| Crystal | Symmetry | System | Functional | Remark | Result |
|---|---|---|---|---|---|
| CSi | #156 | - | r2SCAN | - | nonpolar reference energy per atom above the polar state 765 meV/atom |
| BeF2 | P6222 | electrons | HSE06 with spin–orbit coupling | - | maximum power factor per unit relaxation time (PF/τ) at 300 K 3.5 ×10¹⁰ W/(m K² s); maximum power factor per unit relaxation time (PF/τ) at 600 K 9.6 ×10¹⁰ W/(m K² s); maximum power factor per unit relaxation time (PF/τ) at 900 K 18 ×10¹⁰ W/(m K² s) |
| BiCa2 | #139 | n-type carriers | HSE06 with spin–orbit coupling | - | Seebeck coefficient S at T = 900 K and doping concentration 1e+18 cm⁻³ -196 μV/K; Seebeck coefficient S at T = 900 K and doping concentration 1e+19 cm⁻³ -226 μV/K; Seebeck coefficient S at T = 900 K and doping concentration 1e+20 cm⁻³ -223 μV/K; Seebeck coefficient S at T = 900 K and doping concentration 1e+21 cm⁻³ -85 μV/K |
| Ba2InSe5Sm | #36 | - | r2SCAN+rVV10 and r2SCAN | signs depend on the cell's orientation | piezoelectric matrix element d15 (strain-charge form) 1.3 pC/N; piezoelectric matrix element d24 (strain-charge form) 7.2 pC/N; piezoelectric matrix element d31 (strain-charge form) -0.8 pC/N; piezoelectric matrix element d32 (strain-charge form) 6.8 pC/N; piezoelectric matrix element d33 (strain-charge form) -2.9 pC/N |